DFT results

## diamond (C), substitutional O dopant (O_C), charge +1, spin 1/2, about C3v symmetry, nucleus: C with 4 C at 1.53 to 1.55 Å, 2.32 Å from the atom with the most spin, mean of 3 alike
r2SCAN on HSE06 geometries results
remark: in a test radical the isotropic part was over 25% off the all-electron value
A_iso(¹³C): 42.4 MHz
¹³C anisotropic hyperfine parameter b (A∥ = a + 2b): 4.73 MHz

## 4H-SiC, defect pair of substitutional Mg on the Si site and a Si vacancy (Mg_Si–V_Si), 4H polytype, charge +1, spin 3/2, on the quasi-cubic site of Si and the quasi-cubic site of Si, about C1 symmetry, nucleus: C with 3 Si at 1.84 to 1.86 Å, with the most spin, mean of 2 alike
PBEsol on HSE06 geometries results
remark: a state with opposed spins is lower; the ground state is unsure
A_iso(¹³C): 29.2 MHz
¹³C anisotropic hyperfine parameter b (A∥ = a + 2b): 18.5 MHz
spin-up minus spin-down electron count in the atom's Voronoi cell: 0.660 electrons